Calculations on the (010) face of CsSrBr3 (space group Pnma, #62) with r²SCAN+rVV10 yield a surface energy of 0.27 J/m2.